First-principles data

C2MoTa (P4/mmm, #123); PBE; elastic modulus C33: 672.6 GPa; elastic modulus C44: 154.9 GPa